DFT results

We ran PET-MAD on AcAl2Pt3(11-21) surface (space group P6/mmm) and found that its transition-state energy for CH4 dissociation (MLIP energies and geometries) is 0.80 eV, its ΔE_ads of undissociated CH4 (relaxed and computed with an ML potential) is -0.46 eV and its CH4 dissociation final-state energy EFS (adjacent fragments, ML potential energies and geometries) is 0.51 eV.

We ran PET-MAD on the (001) surface of ThMn2Ge2 (space group I4/mmm) and found that its transition-state energy for CH4 dissociation (MLIP energies and geometries) is 0.48 eV, its ΔE_ads of undissociated CH4 (relaxed and computed with an ML potential) is -0.48 eV and its CH4 dissociation final-state energy EFS (adjacent fragments, ML potential energies and geometries) is 0.13 eV.